Calculated properties

## In4As2Se9 (P31m, no. 157)
TASK results
calculated offset of the lowest direct gap above the band gap from the TASK meta-GGA: 0.67 eV

## CdTiO3 (R3c)
TASK results
calculated offset of the lowest direct gap above the band gap from the TASK meta-GGA: 0.00 eV

## Y2ZnGaGeAsO2 (R3m, no. 160)
TASK results
calculated offset of the lowest direct gap above the band gap from the TASK meta-GGA: 0.39 eV

## MgZnTiGeN4 (I-4)
TASK results
calculated offset of the lowest direct gap above the band gap from the TASK meta-GGA: 0.48 eV

## ZnBe3Te4 (I-43m, no. 217)
TASK results
calculated offset of the lowest direct gap above the band gap from the TASK meta-GGA: 0.00 eV

## α-La2S3
TASK results
calculated offset of the lowest direct gap above the band gap from the TASK meta-GGA: 0.00 eV

## ordered Mg3As0.5P1.5 (Ia-3, no. 206)
TASK results
calculated offset of the lowest direct gap above the band gap from the TASK meta-GGA: 0.00 eV

## La3Ti2Ge2Si2N11 (Pba2, no. 32)
TASK results
calculated offset of the lowest direct gap above the band gap from the TASK meta-GGA: 0.19 eV

## ZnSi3As2 (P-3m1, no. 164)
TASK results
calculated offset of the lowest direct gap above the band gap from the TASK meta-GGA: 0.00 eV

## RbKPdP2 (Cmcm)
TASK results
calculated offset of the lowest direct gap above the band gap from the TASK meta-GGA: 0.10 eV

## BaO (P63/mmc)
TASK results
calculated offset of the lowest direct gap above the band gap from the TASK meta-GGA: 0.00 eV

## ZrTi4Sn3O16 (Pc)
TASK results
calculated offset of the lowest direct gap above the band gap from the TASK meta-GGA: 0.00 eV

## CaCuP (P6_3/mmc, no. 194)
TASK results
calculated offset of the lowest direct gap above the band gap from the TASK meta-GGA: 1.16 eV

## La12Sc7Ga12SbO48 (R-3, no. 148)
TASK results
calculated offset of the lowest direct gap above the band gap from the TASK meta-GGA: 0.05 eV

## YIn2N3 (Cmc2_1, no. 36)
TASK results
calculated offset of the lowest direct gap above the band gap from the TASK meta-GGA: 0.08 eV

## Ag4AsPSe6 (Cm)
TASK results
calculated offset of the lowest direct gap above the band gap from the TASK meta-GGA: 0.00 eV